Calculated properties

At the r2SCAN+rVV10 level, a sheet of HfSnPtS₆ (P312) (4L) (remark: doubtful: the cell may not be fully relaxed) shows an ionization energy of 6.74 eV.
At the optPBE-vdW level, a sheet of Ti2ZrMoSe8 shows a density of states within about 0.4 eV of the Fermi level of 0.444 states/eV per atom, a spin polarisation near the Fermi level of 16.29 % and a largest spin moment on one atom of 1.255 μB.
According to r²SCAN, the (11-20) facet of InCrO₂ (R-3m) (6.0 Å thick film) has a mean distance to the nearest neighbour of 1.993 Å, a distance between the film's outermost nuclei of 4.458 Å and a shortest distance between two atoms of 1.871 Å.
At the r²SCAN level, Sc₂W₂C₃ (C2/m) shows a lattice constant a of 10.97 Å, a lattice constant b of 3.184 Å, a lattice constant c of 5.455 Å, a density of 9.054 g/cm³, a mean distance to the nearest neighbour of 2.122 Å and a β of the conventional cell of 108.1 °.
At the HSE03 level, the (001) facet of W₄AlSe₈ (F-43m) (5.1 Å thick film) (remark: doubtful: it includes the strain energy of another functional's geometry) shows a surface energy of 0.33 J/m².
According to r²SCAN, CaY₂AlO (P4/mmm) has a lattice constant a of 4.749 Å, a lattice constant c of 4.713 Å, a density of 4.075 g/cm³, a mean distance to the nearest neighbour of 2.561 Å and a mean distance from Al to its 12 nearest neighbours of 3.350 Å.
At the TASK level, RaSr₂Cd₆As₆ (P-31m) shows a hole mass (harmonic mean over directions) of 0.184 m_e.
At the optB88-vdW level, the V(Te)⁰ defect (site 5 of 6) in Mo₄SSeTe₆ (Cm) (24-site supercell) shows a calculated gap between filled and empty levels of 0.180 eV.